Simulation summary

Calculations on Na2PbSiSe4 in I-42m with DD-r²SCANH yield an E_onset (α = 10 μm⁻¹) of 2.694 eV, a reflectivity R(λ = 589 nm) of 19.93 %, a RI at 589 nm of 2.613, an optical extinction coefficient at a wavelength of 589 nm of 0.000, a RI at 193 nm of 1.928 and an optical extinction coefficient at a wavelength of 193 nm of 1.693.